Simulation summary

Co4Rh2MoW [No. 38], neutral Co-on-W antisite defect (Co_W), 32-atom supercell by r²SCAN+rVV10 -> density of states within about 0.4 eV of the Fermi level 0.717 states/eV per atom, spin polarisation near the Fermi level -16.71 %, net spin moment of the cell 19.61 μB, largest spin moment on one atom 2.187 μB
Fe2LaKO6 [No. 123] by r2SCAN meta-GGA -> density of states within about 0.4 eV of the Fermi level 0.177 states/eV per atom, largest spin moment on one atom 3.304 μB
CmO2 [Fm-3m], N substituting for O, 1 in 16 by r2SCAN meta-GGA (remark: doubtful) -> density of states within about 0.4 eV of the Fermi level 0.545 states/eV per atom, spin polarisation near the Fermi level 100 %
In3Zn2 [No. 194], neutral In-on-Zn antisite defect (In_Zn), 30-atom supercell by HISS -> density of states within about 0.4 eV of the Fermi level 0.311 states/eV per atom